First-principles data

compound & symmetry & case & functional & remark & result \\
\hline
ReWSe$_{4}$ & Pmmn, no. 59 & ultrathin sheet, 3 layers & DFT (LDA) & - & mean density of states in a window of roughly ±0.2 eV centred on E$_{F}$ 0.432 states/eV per atom \\
RbCrVCl6 & P312 & (11-20) surface, 9.3 Å film & DFT-HSE06 & - & total magnetic moment per atom 0.7 μB/atom \\
Co$_{2}$CrTi & P4/mmm, no. 123 & - & PBEsol+DMFT & - & maximum PM-phase persistent d-shell moment 3.028 μB; largest instantaneous d-electron local moment 3.398 μB \\
RbFr$_{2}$Sb (0001) surface & P6$_{3}$/mmc, no. 194 & 6.0 Å film & DFT-PBEsol & - & surface energy per unit area 0.1 J m-2 \\
Sr2In3Bi2 & C2/m & (100) surface, 16.8 Å film & DFT (LDA) & - & mean density of states in a window of roughly ±0.2 eV centred on E$_{F}$ 0.426 states/eV per atom \\
Al$_{2}$Ni$_{3}$Ta & P4/mmm, no. 123 & - & LAK & - & mean density of states in a window of roughly ±0.4 eV centred on E$_{F}$ 0.651 states/eV per atom \\
TiNb3CN3 & Pm-3m & - & DFT-r2SCAN & - & mean density of states in a window of roughly ±0.4 eV centred on E$_{F}$ 0.452 states/eV per atom \\
Ag$_{2}$LiKI$_{4}$ & I222, no. 23 & - & DFT-HSE06 & - & absorption edge at α = 10 μm⁻¹ 3.930 eV; reflectivity at 589 nm 12.03 %; optical constant n at 589 nm 2.062; extinction coefficient at 589 nm 0.000; optical constant n at 193 nm 2.105; extinction coefficient at 193 nm 0.837 \\
TiVCrMn & F-43m & - & MACE-MPA-0 (machine-learned potential) & without LO-TO splitting & highest optical phonon frequency at Γ 254 cm-1 \\
Ir$_{4}$BaSi$_{4}$ & I4/m, no. 87 & $\mathrm{Al_{Si}}$ defect, 1 in 12 & rSCAN & - & mean density of states in a window of roughly ±0.4 eV centred on E$_{F}$ 0.265 states/eV per atom \\
Hg$_{2}$Cd$_{2}$MgTe$_{5}$ & Cm, no. 8 & $\mathrm{Au_{Hg}}$ defect (site 1 of 2), 1 in 6 & DFT-HSE06 & - & substitution energy E$_{sub}$ 1.2 eV \\
GaCsCl$_{3}$ (010) surface & P$\bar{1}$, no. 2 & 6.6 Å film & DFT-r2SCAN & doubtful: it includes the strain energy of another functional's geometry & surface energy per unit area 0.1 J m-2 \\
GaIn$_{2}$Rh$_{2}$La$_{3}$ & Amm2, no. 38 & - & DFT (LDA) & - & mean density of states in a window of roughly ±0.4 eV centred on E$_{F}$ 0.751 states/eV per atom \\
Sn$_{4}$Ni$_{4}$Ca$_{3}$ & I$\bar{4}$3m, no. 217 & $\mathrm{Ca_{Sn}}^{0}$ defect, 33-atom cell & BEEF-vdW & - & mean density of states in a window of roughly ±0.4 eV centred on E$_{F}$ 0.629 states/eV per atom \\
Mo$_{2}$TiSe$_{6}$ & P3m1, no. 156 & $\mathrm{As_{Se}}$ defect (site 6 of 6), 1 in 24 & r2SCAN+rVV10 & - & unit-cell parameter a 3.371 Å; lattice parameter c 19.11 Å; average bond length at the dopant site (3 nearest neighbors) 2.529 Å; relative change in mean atomic volume -0.698 % \\
tetragonal YOCl & P4/nmm & N substituting for O, 1 in 8 & DFT-PBEsol & - & total spin magnetic moment of the cell 1 μB; largest atomic spin magnetic moment 0.610 μB \\
Ta7WC4 & Pm & V substituting for Ta (site 5 of 7), 1 in 14 & DFT-r2SCAN & - & mean density of states in a window of roughly ±0.4 eV centred on E$_{F}$ 0.327 states/eV per atom \\
Co$_{8}$W$_{2}$NbTa & P3m1, no. 156 & $\mathrm{Ni_{Co}}$ defect (site 2 of 4), 1 in 24 & DFT-HSE06 & doubtful: it includes the strain energy of another functional's geometry & substitution energy E$_{sub}$ -0.5 eV \\
Ir$_{2}$SrGe$_{2}$ (100) surface & I4/mmm, no. 139 & 6.3 Å film & DFT-r2SCAN & - & work function Φ 3.9 eV \\
Ag2Al2STe3 & C2 & P substituting for S, 1 in 6 & DFT-r2SCAN & - & unit-cell parameter a 13.04 Å; b 6.284 Å; lattice parameter c 6.148 Å; average bond length at the dopant site (4 nearest neighbors) 2.374 Å; relative change in mean atomic volume -0.064 % \\
Co2Ag & P-3m1 & (10-10) surface, 9.1 Å film & DFT-r2SCAN & - & work function Φ 4.7 eV \\
NaSrCuF6 & P312 & - & WC & - & largest atomic spin magnetic moment 1.114 μB \\
Ti2NbCN2 & I4/mmm & - & DFT-PBEsol & - & C33 685.8 GPa; C44 167.5 GPa; polycrystalline Poisson's ratio ν (Hill average) 0.224; longitudinal sound velocity v$_{l}$ (polycrystalline) 9.523 km/s; polycrystalline shear wave velocity 5.679 km/s; Θ$_{D}$ (elastic) 870.6 K \\
NbLi$_{2}$F$_{6}$ (10$\bar{1}$0) surface & P$\bar{3}$1m, no. 162 & 12.8 Å film & r2SCAN+rVV10 & - & work function Φ 2.8 eV \\
SnAlAgTe$_{4}$ & I$\bar{4}$, no. 82 & $\mathrm{Va_{Te}}^{0}$ defect, 35-atom cell, from the pure elements & PBEsol+D3(BJ) & doubtful: it includes the strain energy of another functional's geometry & defect formation energy 1.8 eV \\
SnCuPd$_{4}$ (010) surface & C2/m, no. 12 & 17.2 Å film & DFT-PBEsol & - & mean density of states in a window of roughly ±0.2 eV centred on E$_{F}$ 0.481 states/eV per atom \\
Hf$_{2}$La$_{2}$O$_{5}$Se$_{2}$ (101) surface & I4/mmm, no. 139 & 4.0 Å film & r2SCAN+rVV10 & - & surface energy per unit area 1.0 J m-2 \\
Zn$_{3}$HgSTe$_{3}$ (010) surface & Amm2, no. 38 & 12.7 Å film & DFT-PBEsol & - & CBM depth below vacuum 4.9 eV \\
GaZn$_{2}$Ag$_{9}$ & P4/mmm, no. 123 & $\mathrm{Va_{Zn}}^{0}$ defect, 24-atom cell & DFT-r2SCAN & - & average outward displacement of the defect's nearest neighbors -0.016 Å; largest displacement of a host atom 0.077 Å \\
Hf$_{3}$Ge & P1, no. 1 & $\mathrm{Va_{Hf}}^{0}$ defect (next to 3 Ge and 10 Hf), 32-atom cell, Hf-rich & DFT-r2SCAN & - & defect formation energy 3.1 eV \\
Pd3Al & I4/mcm & (101) surface, 4.4 Å film & DFT-HSE06 & - & mean density of states in a window of roughly ±0.2 eV centred on E$_{F}$ 0.315 states/eV per atom \\
Ti$_{5}$Se$_{3}$S & Cm, no. 8 & - & DFT-PBEsol & - & enthalpy of formation -1.2 eV atom⁻¹ \\